Task: estimate the HSE06 result for an N dangling bond (backed by two Si and one Ga) with added H near the interface of Si3N4 on the polar faces of GaN (1.1 Å into the amorphous Si3N4 from interface 1, the Ga face, (0001), of GaN against Si3N4) (remark: one site in one model; shallow levels aren't counted; a lower structure may be missing; a form with H as a separate proton is probably lower).
Answer: stable charge across the gap of GaN 0.00 e